First-principles data

| Compound | Case | Method | Remark | Result |
|---|---|---|---|---|
| low-density amorphous InGaZnO4 (5.24 g/cm³) | O atom (bonded to 1 In and 2 Ga; 3.03 Å from the defect) at interstitial H (charge +1; as a hydroxyl; nearest metals Ga at 2.4 Å, Zn at 2.5 Å, Ga at 2.7 Å, Ga at 3.4 Å and Zn at 3.5 Å) | DFT (r2SCAN) | not checked against measurements; a learned potential made the glass; without the cell's charged background, about 0.2 eV higher per unit of positive charge; with the core hole its sign may differ | O 1s XPS binding energy shift (initial-state approximation) referenced to the mean of all O sites in the defect-free film 0.14 eV; O 1s binding energy shift in the initial-state approximation, relative to the same atom without the defect -0.03 eV |
| amorphous In-Zn mixed oxide with a molar In-to-Zn ratio of 5:1 | O atom (bonded to 3 In and 1 Zn; 3.47 Å from the defect) at interstitial H (charge +1; as a hydroxyl; nearest metals Zn at 2.6 Å, In at 2.7 Å, Zn at 2.8 Å, In at 2.9 Å and In at 3.2 Å) | DFT (r2SCAN) | not checked against measurements; a learned potential made the glass; without the cell's charged background, about 0.2 eV higher per unit of positive charge; with the core hole its sign may differ | O 1s XPS binding energy shift (initial-state approximation) referenced to the mean of all O sites in the defect-free film 0.27 eV; O 1s binding energy shift in the initial-state approximation, relative to the same atom without the defect 0.00 eV |
| amorphous oxide with a metal composition of In:Ga:Zn = 1:2:1 | O atom (bonded to 1 In and 2 Ga; 2.42 Å from the defect) at interstitial H (charge -1; as H on metal; nearest metals Zn at 1.6 Å, In at 2.2 Å, Ga at 2.2 Å, Ga at 3.3 Å and Zn at 3.6 Å) | DFT (r2SCAN) | not checked against measurements; a learned potential made the glass; usually not the lowest form at this charge; includes a lasting rearrangement of the glass; without the cell's charged background, about 0.2 eV higher per unit of positive charge; with the core hole its sign may differ | O 1s XPS binding energy shift (initial-state approximation) referenced to the mean of all O sites in the defect-free film -0.18 eV; O 1s binding energy shift in the initial-state approximation, relative to the same atom without the defect -0.09 eV |
| amorphous oxide with a metal composition of In:Ga:Zn = 1:3:2 | O atom (bonded to 2 Ga and 1 Zn; 3.31 Å from the defect) at an O vacancy (charge 0; the missing O was bonded to 2 In and 1 Ga; nearest metals In at 1.6 Å, Ga at 1.9 Å, In at 2.0 Å, Ga at 3.2 Å and Ga at 3.2 Å) | DFT (r2SCAN) | not checked against measurements; a learned potential made the glass; with the core hole its sign may differ | O 1s XPS binding energy shift (initial-state approximation) referenced to the mean of all O sites in the defect-free film -0.51 eV; O 1s binding energy shift in the initial-state approximation, relative to the same atom without the defect 0.06 eV |
| amorphous oxide with a metal composition of In:Ga:Zn = 2:2:1 | O atom (bonded to 2 In and 1 Ga; 2.99 Å from the defect) at interstitial H (charge -1; as H on metal; nearest metals Ga at 1.8 Å, Zn at 1.9 Å, In at 2.0 Å, Ga at 3.3 Å and Zn at 3.7 Å) | DFT (r2SCAN) | not checked against measurements; a learned potential made the glass; usually not the lowest form at this charge; without the cell's charged background, about 0.2 eV higher per unit of positive charge; with the core hole its sign may differ | O 1s XPS binding energy shift (initial-state approximation) referenced to the mean of all O sites in the defect-free film -0.62 eV; O 1s binding energy shift in the initial-state approximation, relative to the same atom without the defect -0.10 eV |
| amorphous In-Zn mixed oxide with a molar In-to-Zn ratio of 1:2 | O atom (neighbours Zn at 1.99 Å (which has 4 O), In at 2.09 Å (5 O), In at 2.18 Å (6 O)), defect-free, quenched sample 1 | DFT (r2SCAN) | not checked against measurements; a learned potential made the glass | O 1s XPS binding energy shift (initial-state approximation) referenced to the mean of all O sites in the defect-free film -0.34 eV |
| amorphous oxide with a metal composition of In:Ga:Zn = 2:1:1 | O atom (bonded to 2 Ga and 2 Zn; 2.90 Å from the defect) at an O vacancy (charge 0; the missing O was bonded to 1 Ga and 2 Zn; nearest metals Ga at 1.6 Å, Zn at 1.6 Å, Zn at 2.8 Å, Zn at 3.0 Å and Zn at 3.3 Å) | DFT (r2SCAN) | not checked against measurements; a learned potential made the glass; with the core hole its sign may differ | O 1s XPS binding energy shift (initial-state approximation) referenced to the mean of all O sites in the defect-free film 0.72 eV; O 1s binding energy shift in the initial-state approximation, relative to the same atom without the defect -0.23 eV |
| amorphous oxide with a metal composition of In:Ga:Zn = 1:1:4 | O atom (bonded to 1 In and 2 Zn; to 1 In and 3 Zn without the defect; 1.64 Å from the defect) at interstitial H (charge +1; as a hydroxyl; nearest metals Zn at 2.4 Å, Zn at 2.4 Å, Zn at 2.5 Å, Zn at 2.7 Å and Zn at 2.8 Å) | DFT (r2SCAN) | not checked against measurements; a learned potential made the glass; without the cell's charged background, about 0.2 eV higher per unit of positive charge; with the core hole its sign may differ | O 1s XPS binding energy shift (initial-state approximation) referenced to the mean of all O sites in the defect-free film -0.24 eV; O 1s binding energy shift in the initial-state approximation, relative to the same atom without the defect 0.05 eV |
| amorphous oxide with a metal composition of In:Ga:Zn = 1:1:2 | O atom (bonded to 1 In, 1 Ga and 2 Zn; to 1 In, 1 Ga and 1 Zn without the defect; 3.31 Å from the defect) at an O vacancy (charge +2; the missing O was bonded to 2 Ga and 1 Zn; nearest metals Ga at 2.1 Å, Zn at 2.4 Å, Zn at 3.1 Å, Ga at 3.2 Å and Zn at 3.5 Å) | DFT (r2SCAN) | not checked against measurements; a learned potential made the glass; without the cell's charged background, about 0.2 eV higher per unit of positive charge; with the core hole its sign may differ | O 1s XPS binding energy shift (initial-state approximation) referenced to the mean of all O sites in the defect-free film 0.13 eV; O 1s binding energy shift in the initial-state approximation, relative to the same atom without the defect 0.35 eV |
| amorphous oxide with a metal composition of In:Ga:Zn = 2:1:2 | O atom (bonded to 1 In and 2 Zn; to 1 In, 1 Ga and 2 Zn without the defect; 1.59 Å from the defect) at interstitial H (charge -1; as a hydroxyl; nearest metals Zn at 2.4 Å, In at 2.5 Å, Zn at 2.7 Å, Zn at 2.7 Å and In at 2.9 Å) | DFT (r2SCAN) | not checked against measurements; a learned potential made the glass; metals trap two of the electrons, and in HSE06 such forms are almost never as stable as charge +1; includes a lasting rearrangement of the glass; without the cell's charged background, about 0.2 eV higher per unit of positive charge; with the core hole its sign may differ | O 1s XPS binding energy shift (initial-state approximation) referenced to the mean of all O sites in the defect-free film 0.01 eV; O 1s binding energy shift in the initial-state approximation, relative to the same atom without the defect 0.62 eV |
| amorphous oxide with a metal composition of In:Ga:Zn = 3:1:1 | O atom (bonded to 2 In, 1 Ga and 1 Zn; 3.96 Å from the defect) at an O vacancy (charge +2; the missing O was bonded to 1 In and 2 Ga; nearest metals Ga at 2.0 Å, In at 2.1 Å, Ga at 2.3 Å, Zn at 2.7 Å and In at 3.4 Å) | DFT (r2SCAN) | not checked against measurements; a learned potential made the glass; without the cell's charged background, about 0.2 eV higher per unit of positive charge; with the core hole its sign may differ | O 1s XPS binding energy shift (initial-state approximation) referenced to the mean of all O sites in the defect-free film 0.38 eV; O 1s binding energy shift in the initial-state approximation, relative to the same atom without the defect -0.43 eV |
| amorphous oxide with a metal composition of In:Ga:Zn = 4:2:3 | O atom (bonded to 4 Zn; 2.77 Å from the defect) at interstitial H (charge -1; as H on metal; nearest metals Zn at 1.8 Å, In at 1.9 Å, Zn at 3.0 Å, Zn at 3.1 Å and In at 3.2 Å) | DFT (r2SCAN) | not checked against measurements; a learned potential made the glass; usually not the lowest form at this charge; without the cell's charged background, about 0.2 eV higher per unit of positive charge; with the core hole its sign may differ | O 1s XPS binding energy shift (initial-state approximation) referenced to the mean of all O sites in the defect-free film -0.26 eV; O 1s binding energy shift in the initial-state approximation, relative to the same atom without the defect -0.15 eV |
| amorphous oxide with a metal composition of In:Ga:Zn = 5:1:6 | O atom (neighbours Zn at 1.91 Å (which has 4 O), In at 2.06 Å (5 O), In at 2.20 Å (6 O), Zn at 2.26 Å (5 O)), defect-free, quenched sample 2 | DFT (r2SCAN) | not checked against measurements; a learned potential made the glass | O 1s XPS binding energy shift (initial-state approximation) referenced to the mean of all O sites in the defect-free film -0.26 eV |
| amorphous In-Ga mixed oxide with a molar In-to-Ga ratio of 1:1 | O atom (bonded to 1 In and 3 Ga; 2.71 Å from the defect) at interstitial H (charge -1; as H on metal; nearest metals Ga at 1.6 Å, Ga at 2.5 Å, Ga at 2.5 Å, In at 2.9 Å and Ga at 3.2 Å) | DFT (r2SCAN) | not checked against measurements; a learned potential made the glass; usually not the lowest form at this charge; without the cell's charged background, about 0.2 eV higher per unit of positive charge; with the core hole its sign may differ | O 1s XPS binding energy shift (initial-state approximation) referenced to the mean of all O sites in the defect-free film -0.04 eV; O 1s binding energy shift in the initial-state approximation, relative to the same atom without the defect 0.01 eV |
| amorphous In-Zn oxide (In:Zn = 1:3) | O atom (neighbours Zn at 1.89 Å (which has 4 O), Zn at 1.90 Å (4 O), Zn at 1.93 Å (4 O)), defect-free, quenched sample 3 | DFT (r2SCAN) | not checked against measurements; a learned potential made the glass | O 1s XPS binding energy shift (initial-state approximation) referenced to the mean of all O sites in the defect-free film -0.42 eV |
| amorphous oxide with a metal composition of In:Ga:Zn = 5:1:3 | O atom (bonded to 4 In; 3.26 Å from the defect) at an O vacancy holding one H (charge +1; as H on metal; the missing O was bonded to 2 In, 1 Ga and 1 Zn; nearest metals Ga at 2.0 Å, In at 2.3 Å, In at 2.5 Å, Zn at 2.5 Å and In at 3.4 Å) | DFT (r2SCAN) | not checked against measurements; a learned potential made the glass; without the cell's charged background, about 0.2 eV higher per unit of positive charge; with the core hole its sign may differ | O 1s XPS binding energy shift (initial-state approximation) referenced to the mean of all O sites in the defect-free film 0.09 eV; O 1s binding energy shift in the initial-state approximation, relative to the same atom without the defect 0.33 eV |